DFT results

compound; symmetry; case; functional; result
K2CaPbI6; Fm-3m; -; PET-OMAD-S (machine-learned potential); E_form -1.31 eV atom⁻¹
V5S4Se6; P3m1; -; r2SCAN+D3(BJ); atomic volume 18.6 Å³ per atom
Ti2HfS4Se2; Cm, monoclinic; external pressure of 8 GPa; r2SCAN+D3(BJ); atomic volume 18.3 Å³ per atom
KBrI6; R-3m, rhombohedral; -; PBEsol; "c13 11.84 GPa; c33 17.59 GPa; c44 11.20 GPa; Poisson's ratio (Hill) 0.307; polycrystalline longitudinal elastic wave velocity v_l 1.972 km/s; transverse sound velocity v_t of the polycrystalline aggregate 1.040 km/s"